Simulation summary

monoclinic HfO2, Ti_Hf–Zr_Hf, charge -2, spin 1, about C1 symmetry, nucleus: Ti with 7 O at 2.14 to 2.34 Å, part of the defect and with the most spin
functional: PBEsol on HSE06 geometries
remark: transition-metal guests' couplings missed their lab check; the orbital term is left out, and may be large
⁴⁷Ti anisotropic hyperfine coupling b (A∥ = a + 2b): -3.03 MHz

substitutionally V-doped HfS2 (P-3m1, 2.08% of Hf sites, 3.1×10²⁰ cm⁻³), bulk layered crystal, periodic array of neutral dopants, at the undoped r2SCAN+rVV10 lattice, no spin-orbit coupling
functional: r2SCAN on r2SCAN+rVV10 geometries
remark: not checked against measurements
conduction band velocity renormalization v/v_undoped at the nominal Fermi level for one electron per dopant (corrected for Brillouin-zone folding): 0.99
unfolded conduction band (CB) weight at the Fermi level for an electron density equal to the dopant density: 86 %
contribution of vanadium orbitals to the conduction band at the hypothetical Fermi surface for one electron per dopant: 1.8 %
projected weight of the undoped conduction band on the atom to be replaced, at the level one electron per dopant would reach: 1.7 %

polar orthorhombic (Pca21) Hf0.5Zr0.5O2 with Be on 3.12% of the cation sites and compensating vacancies on 1.56% of the O sites, (001) film at 0% biaxial strain, one quasi-random Zr16Hf15BeO63 cell, uniform polarization reversal with oxygen crossing the cation planes, through Pbcm
functional: DFT-LDA
remark: the same calculation in r2SCAN+rVV10 missed its lab check; real films switch at far lower fields
intrinsic switching field from the maximum slope of the energy path, forward: 15.4 MV/cm
intrinsic E_c from the steepest slope of the path (backward): 15.5 MV/cm

a-InGaZnO4 with 6.9 surface OH sites per nm², band of the rock of CH3 bonded to Ga (mixed with the Ga-O stretch of OH bonded to Ga; the lower in wavenumber of 2 such; 2 modes per cell) at the reacting site before the step O-GaMe2* + H2O → O-GaMe(OH)* + CH4 (earlier: GaMe3 binds at O-H and loses Me as CH4), 1.2 nm² cell
functional: GGA-PBEsol
remark: such values missed their lab check in r2SCAN+rVV10; one small patch, and a learned potential made the glass; noisy force constants
harmonic band position averaged over modes with intensities as weights: 668 cm-1